At the LDA level, Al substituting for Ga (site 5 of 6) in InGa6P2As5 (Imm2) (1 in 12) shows a computed largest E_g near the Fermi energy of 0.425 eV and a computed E_gap (HOMO-LUMO) of 0.425 eV.

According to HSE06, a neutral Te-site vacancy (5-fold site) in BaCaZnTe3 (barium calcium zinc telluride) (Cmcm, orthorhombic) (36-atom host supercell) has a computed largest E_g near the Fermi energy of 1.879 eV and a computed E_gap (HOMO-LUMO) of 1.879 eV.

According to r²SCAN+rVV10, a neutral Ba-site vacancy (next to 3 S and 3 Se) in ordered BaS0.25Se0.75 (R-3m, rhombohedral) (32-atom host supercell) (remark: doubtful: the moment doesn't fit the electron count, so bands are partly filled on this k-mesh) has a computed largest E_g near the Fermi energy of 2.417 eV and a computed E_gap (HOMO-LUMO) of 0.000 eV.

According to r²SCAN0, P substituting for Mg in MgVO3 (Cmcm) (1 in 6) has a computed largest E_g near the Fermi energy of 4.590 eV, a computed E_gap (HOMO-LUMO) of 4.590 eV, a total magnetic moment per cell of 7 Bohr magnetons and a largest atomic spin magnetic moment of 1.633 Bohr magnetons.

At the r2SCAN level, MgP4 (magnesium phosphide) (P2_1/c, monoclinic) shows a computed largest E_g near the Fermi energy of 0.766 eV and a computed E_gap (HOMO-LUMO) of 0.766 eV.

According to r2SCAN, Bi-site Sn in LaBiAl2O6 (lanthanum bismuth aluminum oxide) (R32, rhombohedral) (1 out of 4) has a computed largest E_g near the Fermi energy of 1.577 eV and a computed E_gap (HOMO-LUMO) of 0.313 eV.

According to HSE06, a neutral O vacancy (2-fold site) in Cs3NaMo2O8 (P-3m1) (28-atom cell) has a computed largest E_g near the Fermi energy of 3.044 eV and a computed E_gap (HOMO-LUMO) of 2.752 eV.

According to r2SCAN, a neutral N-site vacancy (site 2 of 4) in ordered In0.75Al0.25N (Pmn2_1, orthorhombic) (32-atom host supercell) has a computed largest E_g near the Fermi energy of 1.110 eV and a computed E_gap (HOMO-LUMO) of 0.000 eV.

At the PBEsol0 level, N-site P (next to 1 As) in Mg2AsN3 (Cmc2_1, orthorhombic) (1 out of 24) (remark: doubtful: the cell isn't fully relaxed) shows a computed largest E_g near the Fermi energy of 4.265 eV and a computed E_gap (HOMO-LUMO) of 4.265 eV.

At the GW (G₀W₀@HSE06) level, SrHfO3 (strontium hafnium oxide) (R-3c, rhombohedral) shows a computed largest E_g near the Fermi energy of 6.202 eV and a computed E_gap (HOMO-LUMO) of 6.202 eV. In the lab, SrHfO3 (cubic perovskite, Pm-3m) shows a band gap of 6.1 eV.

According to HSE06, Sn-site Pb (site 1 of 2) in MgZnSn2As4 (magnesium zinc tin arsenide) (I-4, tetragonal) (1 out of 10) has a computed largest E_g near the Fermi energy of 0.972 eV and a computed E_gap (HOMO-LUMO) of 0.972 eV.

At the PBE0-1/3 level, a neutral Ga-on-In antisite in InGaB2As4 (P1) (32-atom cell) shows a computed largest E_g near the Fermi energy of 2.039 eV and a computed E_gap (HOMO-LUMO) of 2.039 eV.